DFT results

Mg14ZnCrO16 (magnesium zinc chromium oxide) (space group Pmmm, No. 47)
functional: r2SCAN+U
bulk elastic modulus: 168 GPa

La-Ni-Rh-Sn compound La3NiRh2Sn3 (space group P-62m, No. 189)
functional: DFT-r2SCAN
bulk elastic modulus: 95 GPa